First-principles data

At the r²SCAN level, La2Pt3Al4Ge [No. 115] shows an average QTAIM charge of La of 1.59 e, an average QTAIM charge of Pt of -2.94 e, an average QTAIM charge of Al of 1.73 e and an average QTAIM charge of Ge of -1.29 e.
At the r²SCAN level, Au2PtIn [No. 119] shows an average QTAIM charge of Au of -0.28 e, an average QTAIM charge of Pt of -0.46 e and an average QTAIM charge of In of 1.02 e.
At the r²SCAN level, La5Zn2In5 [No. 12] shows an average QTAIM charge of La of 1.22 e, an average QTAIM charge of Zn of -0.55 e and an average QTAIM charge of In of -1.00 e.
According to r²SCAN, TiRhGa [No. 189] has an average QTAIM charge of Ti of 1.43 e, an average QTAIM charge of Rh of -1.38 e and an average QTAIM charge of Ga of -0.05 e.